r2SCAN run on ScNi2Ge (space group Fm-3m), spin-orbit: if heavy finished: r2SCAN electron-phonon resistivity at 300 K in the lowest-resistivity direction, including any SOC correction = 97.61 μΩ-cm, resistivity anisotropy ρ_max/ρ_min (r2SCAN, with any spin-orbit correction) = 1.00, r2SCAN Ziman electron-phonon resistivity at 77 K, SOC-corrected where applicable = 21.75 μΩ-cm, temperature coefficient of the phonon-limited resistivity at 300 K (r2SCAN, with any spin-orbit correction) = 0.341 % per K, Drude relaxation time at 300 K (r2SCAN, with any spin-orbit correction) = 3.2 fs, plasma frequency ωp (r²SCAN, with any spin-orbit correction) = 3.95 eV
r2SCAN run on Nb3C2 (space group R-3m), spin-orbit: if heavy finished: r2SCAN electron-phonon resistivity at 300 K in the lowest-resistivity direction, including any SOC correction = 13.93 μΩ-cm, resistivity anisotropy ρ_max/ρ_min (r2SCAN, with any spin-orbit correction) = 1.38, r2SCAN Ziman electron-phonon resistivity at 77 K, SOC-corrected where applicable = 1.47 μΩ-cm, temperature coefficient of the phonon-limited resistivity at 300 K = 0.451 % per K, Drude relaxation time at 300 K (r2SCAN, with any spin-orbit correction) = 10.8 fs, plasma frequency ωp (r²SCAN, with any spin-orbit correction) = 5.14 eV
r2SCAN run on Ti2Mo2C3 (space group C2/m) finished: r2SCAN electron-phonon resistivity at 300 K in the lowest-resistivity direction, including any SOC correction = 17.70 μΩ-cm
r2SCAN run on Ag₁₂Al₅Sr₂ (space group R3̄m, rhombohedral) finished: r2SCAN electron-phonon resistivity at 300 K in the lowest-resistivity direction, including any SOC correction = 15.61 μΩ-cm
r2SCAN run on Ca₂CdPd₂ (space group C2/c, monoclinic) finished: r2SCAN electron-phonon resistivity at 300 K in the lowest-resistivity direction, including any SOC correction = 12.22 μΩ-cm
r2SCAN run on Cu₂Ge₂Y (space group I4/mmm, tetragonal) finished: r2SCAN electron-phonon resistivity at 300 K in the lowest-resistivity direction, including any SOC correction = 13.48 μΩ-cm, density × phonon-limited electrical resistivity at 300 K = 102.4 μΩ cm g/cm³
r2SCAN run on Cu₅GaPd₂ (space group Pbam, orthorhombic) finished: r2SCAN electron-phonon resistivity at 300 K in the lowest-resistivity direction, including any SOC correction = 5.94 μΩ-cm
r2SCAN run on Sc6Se2S3 (space group C2/m) finished: r2SCAN electron-phonon resistivity at 300 K in the lowest-resistivity direction, including any SOC correction = 46.51 μΩ-cm
r2SCAN run on InOSc₃ (space group Pm3̄m, cubic) finished: r2SCAN electron-phonon resistivity at 300 K in the lowest-resistivity direction, including any SOC correction = 33.13 μΩ-cm
r2SCAN run on cubic antiperovskite AlLa₃N finished: r2SCAN electron-phonon resistivity at 300 K in the lowest-resistivity direction, including any SOC correction = 39.58 μΩ-cm
r2SCAN run on C₂Nb₂Zr (space group Immm, orthorhombic) finished: r2SCAN electron-phonon resistivity at 300 K in the lowest-resistivity direction, including any SOC correction = 12.03 μΩ-cm
r2SCAN run on CNb₂ (space group P3̄m1, trigonal) finished: r2SCAN electron-phonon resistivity at 300 K in the lowest-resistivity direction, including any SOC correction = 20.80 μΩ-cm
r2SCAN run on SeSiY₂ (space group Cmcm, orthorhombic) finished: r2SCAN electron-phonon resistivity at 300 K in the lowest-resistivity direction, including any SOC correction = 27.31 μΩ-cm
r2SCAN run on Ni₃Zr₂ (space group Cmcm, orthorhombic), spin-orbit: if heavy finished: r2SCAN electron-phonon resistivity at 300 K in the lowest-resistivity direction, including any SOC correction = 42.36 μΩ-cm, resistivity anisotropy ρ_max/ρ_min (r2SCAN, with any spin-orbit correction) = 1.56, r2SCAN Ziman electron-phonon resistivity at 77 K, SOC-corrected where applicable = 8.85 μΩ-cm, temperature coefficient of the phonon-limited resistivity at 300 K = 0.354 % per K, Drude relaxation time at 300 K (r2SCAN, with any spin-orbit correction) = 10.1 fs, plasma frequency ωp (r²SCAN, with any spin-orbit correction) = 3.11 eV
r2SCAN run on N₄Ti₂Y₃ (space group C2/m, monoclinic) finished: r2SCAN electron-phonon resistivity at 300 K in the lowest-resistivity direction, including any SOC correction = 39.13 μΩ-cm
r2SCAN run on AgCaGa (space group Pnma, orthorhombic) finished: r2SCAN electron-phonon resistivity at 300 K in the lowest-resistivity direction, including any SOC correction = 23.48 μΩ-cm